ZnPSeS₂ [C2/m, no. 12] / rVV10 / calculated smallest direct gap 1.704 eV
ScAl₂N₃ [P6̄m2, no. 187] / r2SCAN+rVV10 / calculated widest DOS gap near the Fermi level EF 2.818 eV / calculated energy separation between the highest filled and lowest empty states 2.818 eV
KOsOBr₄, substitutional barium on the potassium site (Ba_{K}) in a sheet, 1 in every 4 substituted / r2SCAN+rVV10 / E_vac − EF 6.48 eV
SrMg₄Ga₂ (100) surface [Cmmm, no. 65], d_slab = 4.5 Å / PET-OMAD-S (machine-learned potential) / surface energy 0.76 J m⁻²
CaBi₂TiO₆ [R3, no. 146] / HSE06 / calculated widest DOS gap near the Fermi level EF 4.180 eV / calculated energy separation between the highest filled and lowest empty states 4.180 eV
SrLaAgS₂Te [Cmcm, no. 63], neutral tellurium self-interstitial (Teᵢ), 36 atoms per supercell, pure elements as reference / r2SCAN / energy of formation 1.10 eV
lead(II,IV) oxide (Pb₃O₄) [Pbam, no. 55], substitutional phosphorus on the lead site (P_{Pb}) (site 1 of 2), 1 in every 12 substituted / r2SCAN (remark: doubtful) / unit-cell edge length a 6.909 Å
Ag₃MnP₂O₈ [P1̄, no. 2] / PBEsol+DMFT / long-time d-shell moment in the paramagnet (maximum over sites) 3.915 μ_B / largest equal-time local magnetic moment of any d shell 3.984 μ_B
Fe₂MnSnN [P4/mmm, no. 123] / LDA (remark: doubtful) / electronic density of states near the Fermi level (within about 0.4 eV) 1.150 states/eV per atom
Zr₂TiS₆ [P3̄m1, no. 164], neutral titanium vacancy (V_{Ti}), supercell of 36 atoms / B3PW91 / calculated widest DOS gap near the Fermi level EF 0.455 eV / calculated energy separation between the highest filled and lowest empty states 0.000 eV
PtCuAl (110) surface [F4̄3m, no. 216], d_slab = 10.2 Å / r2SCAN / surface energy 1.31 J m⁻²
Bi₂SSe₂ (001) surface [Pnma, no. 62], d_slab = 17.3 Å / r2SCAN / IP 5.51 eV
MgBe2P2 [P-3m1], (10-11) surface, 14.0 Å film / r2SCAN / electron affinity χ 2.97 eV
BaGaSnH (112̄0) surface [P3m1, no. 156], d_slab = 4.5 Å / HISS+SOC / electron affinity χ 3.15 eV
In6GaSn2 [C2/m], neutral Sn vacancy, 27-atom cell, from the pure elements / PBEsol / energy of formation 0.54 eV
InPd4Sb3 [Imm2], (010) surface, 5.6 Å film / HSE06 / E_vac − EF 4.80 eV
InSn₃ [I4/mmm, no. 139], substitutional cadmium on the indium site (Cd_{In}), 1 in every 9 substituted / PET-OMat-S (machine-learned potential) / substitutional energy 0.05 eV
Cu₇GaSi₂ [I4/mmm, no. 139] / PBEsol / electronic density of states near the Fermi level (within about 0.2 eV) 0.288 states/eV per atom
BaSr3S4 [Cmmm], neutral S vacancy (next to 2 Ba and 4 Sr), 48-atom cell / r2SCAN (remark: doubtful: the moment doesn't fit the electron count, so bands are partly filled on this k-mesh) / total spin magnetic moment of the cell 0.750 μ_B / max. atomic spin moment ms 0.020 μ_B
YNiIn (101̄0) surface [P6̄2m, no. 189], d_slab = 6.4 Å / HSE06 (remark: doubtful: it includes the strain energy of another functional's geometry) / surface energy 1.45 J m⁻²
Co3PdNi2 [P4/mmm], (101) surface, 7.3 Å film / r2SCAN / calculated energy gap 0.00 eV
MgSn₂ [C2/m, no. 12] / r2SCAN-L (remark: doubtful: it includes the strain energy of another functional's geometry) / enthalpy of formation 0.06 eV per atom
Tl₂SnTe₅ [Fmmm, no. 69], substitutional antimony on the tellurium site (Sb_{Te}) (4-fold site), 1 in every 20 substituted / LDA (remark: doubtful: the moment doesn't fit the electron count, so bands are partly filled on this k-mesh) / total spin magnetic moment of the cell 0.554 μ_B / max. atomic spin moment ms 0.230 μ_B
TaPd₃ (100) surface [Pmmn, no. 59], d_slab = 6.8 Å / HSE06 / calculated energy gap 0.00 eV
CaCu₂O₃ (100) surface [Pmmn, no. 59], d_slab = 8.1 Å / SevenNet-0 (machine-learned potential) / surface energy 0.54 J m⁻²
MnFe3Co2 [Cmmm], (010) surface, 11.9 Å film / PBEsol+DMFT / long-time d-shell moment in the paramagnet (maximum over sites) 3.143 μ_B / largest equal-time local magnetic moment of any d shell 3.407 μ_B
Rb₂CdF₂Cl₂, slab cut parallel to the (100) plane, ~9 Å thick, indexed on the ordered crystal's axes, outermost Cd replaced by Cu / HSE06 / net magnetization 0.07 μB per atom
KAuTe₂ [P4/mbm, no. 127], substitutional arsenic on the tellurium site (As_{Te}), 1 in every 16 substituted / r2SCAN / calculated widest DOS gap near the Fermi level EF 0.490 eV / calculated energy separation between the highest filled and lowest empty states 0.490 eV
TlMnAlF₆ [P312, no. 149], substitutional sulfur on the fluorine site (S_{F}), 1 in every 18 substituted / HSE06 / calculated widest DOS gap near the Fermi level EF 2.466 eV / calculated energy separation between the highest filled and lowest empty states 1.823 eV / total spin magnetic moment of the cell 14 μ_B / max. atomic spin moment ms 4.465 μ_B
CrO2 [Pnma], S substituting for O (site 2 of 2), 12.5% S / r2SCAN / electronic density of states near the Fermi level (within about 0.4 eV) 0.343 states/eV per atom / spin polarization near EF 90.58 % / max. atomic spin moment ms 2.415 μ_B
CaTl₃ [Pm3̄m, no. 221], neutral thallium-on-calcium antisite defect (Tl_{Ca}), Ca-rich limit, 32-atom supercell / PET-MAD-S 1.6 (machine-learned potential) / energy of formation 1.98 eV
AgCu₂Al [P4mm, no. 99] / r2SCAN / electronic density of states near the Fermi level (within about 0.4 eV) 0.254 states/eV per atom